DFT results

## ScLa2Ga3 intermetallic (space group No. 123)
HSE06 results
elastic modulus C33: 109.8 GPa
elastic modulus C44: 50.01 GPa
VRH Poisson's ratio: 0.247
longitudinal sound velocity vl (polycrystalline): 4.306 km s⁻¹
transverse acoustic velocity vT in polycrystalline form: 2.496 km s⁻¹
Debye temperature (elastic): 286.0 K

## Mg3Y2Zr intermetallic (space group No. 123)
PBEsol results
elastic modulus C33: 56.73 GPa
elastic modulus C44: 49.29 GPa
direction-averaged Drude plasma frequency: 2.276 eV
intraband plasma frequency ωp (E ∥ ab): 2.105 eV
bare c-axis plasma frequency ωp,c: 2.586 eV
product of resistivity and electron mean free path, averaged over directions: 20.29 10⁻¹⁶ Ω m²

## Sc2AgGa intermetallic (space group No. 123)
SG4 results
elastic modulus C33: 116.6 GPa
elastic modulus C44: 63.37 GPa
VRH Poisson's ratio: 0.307
longitudinal sound velocity vl (polycrystalline): 4.933 km s⁻¹
transverse acoustic velocity vT in polycrystalline form: 2.604 km s⁻¹
Debye temperature (elastic): 324.8 K

## LuSc3N4 (space group P4/mmm)
r²SCAN results
elastic modulus C33: 416.2 GPa
elastic modulus C44: 168.5 GPa
VRH Poisson's ratio: 0.184
longitudinal sound velocity vl (polycrystalline): 8.140 km s⁻¹
transverse acoustic velocity vT in polycrystalline form: 5.066 km s⁻¹
Debye temperature (elastic): 726.4 K

## hR24-WB3
PBEsol results
elastic modulus C33: 476.0 GPa
elastic modulus C44: 278.1 GPa
VRH Poisson's ratio: 0.177
longitudinal sound velocity vl (polycrystalline): 7.991 km s⁻¹
transverse acoustic velocity vT in polycrystalline form: 5.005 km s⁻¹
Debye temperature (elastic): 786.4 K

## KGeO6I (space group P312)
optB88-vdW results
elastic modulus C33: 48.52 GPa
elastic modulus C44: 20.85 GPa
VRH Poisson's ratio: 0.275
longitudinal sound velocity vl (polycrystalline): 4.949 km s⁻¹
transverse acoustic velocity vT in polycrystalline form: 2.758 km s⁻¹
Debye temperature (elastic): 367.1 K

## ordered NaGa0.5Al0.5O2 (space group No. 82)
PBEsol results
elastic modulus C33: 69.62 GPa
elastic modulus C44: 58.41 GPa
VRH Poisson's ratio: 0.301
longitudinal sound velocity vl (polycrystalline): 5.993 km s⁻¹
transverse acoustic velocity vT in polycrystalline form: 3.196 km s⁻¹
Debye temperature (elastic): 456.8 K

## ordered CdSn0.5Si0.5P2 (space group No. 121)
PBEsol results
elastic modulus C33: 110.3 GPa
elastic modulus C44: 43.15 GPa
VRH Poisson's ratio: 0.304
longitudinal sound velocity vl (polycrystalline): 5.092 km s⁻¹
transverse acoustic velocity vT in polycrystalline form: 2.701 km s⁻¹
Debye temperature (elastic): 316.6 K

## Ti4RhPd (space group P4/mmm)
PBEsol results
elastic modulus C33: 203.8 GPa
elastic modulus C44: 96.38 GPa
direction-averaged Drude plasma frequency: 3.816 eV
intraband plasma frequency ωp (E ∥ ab): 4.203 eV
bare c-axis plasma frequency ωp,c: 2.892 eV
product of resistivity and electron mean free path, averaged over directions: 12.90 10⁻¹⁶ Ω m²

## Ir3Si2Al (space group No. 123)
PBEsol results
elastic modulus C33: 400.3 GPa
elastic modulus C44: 66.25 GPa
VRH Poisson's ratio: 0.341
longitudinal sound velocity vl (polycrystalline): 5.249 km s⁻¹
transverse acoustic velocity vT in polycrystalline form: 2.577 km s⁻¹
Debye temperature (elastic): 364.1 K

## LaPdBi2 intermetallic (space group No. 129)
HSE06 results
elastic modulus C33: 90.66 GPa
elastic modulus C44: 19.54 GPa
VRH Poisson's ratio: 0.315
longitudinal sound velocity vl (polycrystalline): 3.093 km s⁻¹
transverse acoustic velocity vT in polycrystalline form: 1.608 km s⁻¹
Debye temperature (elastic): 178.0 K

## Ni5SiAs (space group No. 123)
PBEsol results
elastic modulus C33: 254.7 GPa
elastic modulus C44: 109.1 GPa
VRH Poisson's ratio: 0.336
longitudinal sound velocity vl (polycrystalline): 6.125 km s⁻¹
transverse acoustic velocity vT in polycrystalline form: 3.047 km s⁻¹
Debye temperature (elastic): 451.3 K

## Zr5NbC2N4 (space group P-6m2)
PBEsol results
elastic modulus C33: 554.2 GPa
elastic modulus C44: 123.3 GPa
VRH Poisson's ratio: 0.251
longitudinal sound velocity vl (polycrystalline): 7.971 km s⁻¹
transverse acoustic velocity vT in polycrystalline form: 4.599 km s⁻¹
Debye temperature (elastic): 666.9 K

## CsBe4P2As (space group P4/mmm)
PBEsol results
elastic modulus C33: 85.03 GPa
elastic modulus C44: 37.25 GPa
VRH Poisson's ratio: 0.197
longitudinal sound velocity vl (polycrystalline): 5.416 km s⁻¹
transverse acoustic velocity vT in polycrystalline form: 3.327 km s⁻¹
Debye temperature (elastic): 423.4 K

## Si3H12GaN (space group No. 160)
vdW-DF2 results
elastic modulus C33: 17.30 GPa
elastic modulus C44: 4.10 GPa
VRH Poisson's ratio: 0.351

## ZrTiSi (zirconium titanium silicide) (space group No. 139)
PBEsol results
elastic modulus C33: 302.5 GPa
elastic modulus C44: 90.11 GPa
intraband plasma frequency ωp (E ∥ ab): 3.963 eV
product of resistivity and electron mean free path, averaged over directions: 11.14 10⁻¹⁶ Ω m²
in-plane ρλ product: 11.20 10⁻¹⁶ Ω m²
c-axis resistivity–mean free path product: 11.03 10⁻¹⁶ Ω m²